Calculated properties

an uncharged 180° domain wall in an NbOI2-type monolayer of NbOClI (Cl and I on alternate bridges, with the metals paired across Cl) (started within a pair of chains, two walls per 4 cells) was studied in r²SCAN+rVV10 (remark: not checked against measurements; the wall may be at a saddle, and functionals differ widely), where its wall energy (negative if stripes are preferred) equals 0.95 meV/Å, its wall width (from the steepest gradient between rows) equals 3.1 Å and its peak polar displacement between the walls as a share of the uniform layer's equals 1.